bulk GaAs (F-43m) in which 3.12% of the arsenic sites are occupied by bismuth (impurity density 6.9×10²⁰ cm⁻³), periodic doping, neutral charge state, lattice vectors held at pristine r2SCAN values, -43m symmetry at the dopant by r2SCAN meta-GGA (remark: not checked against measurements) -> average first-shell distance around bismuth 2.635 Å, displacement of the Bi atom from its ideal lattice site 0.00 Å, average first-nearest-neighbor (1NN) distance at the host site prior to substitution 2.454 Å
bulk SiGe (F-43m) in which 0.926% of the silicon sites are occupied by bismuth (impurity density 2.2×10²⁰ cm⁻³), ordered alloy, periodic neutral dopants on -43m-symmetry sites, pristine r2SCAN cell by r2SCAN meta-GGA (remark: not checked against measurements) -> average first-shell distance around bismuth 2.681 Å, displacement of the Bi atom from its ideal lattice site 0.00 Å, average first-nearest-neighbor (1NN) distance at the host site prior to substitution 2.402 Å